Calculated properties

Task: estimate the RPBE//rev-vdW-DF2 result for BH2OH(a) → BHOH(a) + H(a) on the Ru(0001) facet (remark: not checked against measurements; a bond is so stretched that an adsorbate may be little more than its pieces).
Answer: reaction energy (each species adsorbed separately) -0.32 eV

Task: estimate the r2SCAN+rVV10 result for the etch step *MoF3 + *F → MoF4(g) (the Mo is an adatom, and takes F from the terrace) on Mo(110) with 0.9 F per nm² on its terrace (1.12 nm² cell) (remark: not checked against measurements; a structure isn't fully relaxed).
Answer: reaction energy (to the adsorbed product in its lowest form found) -0.34 eV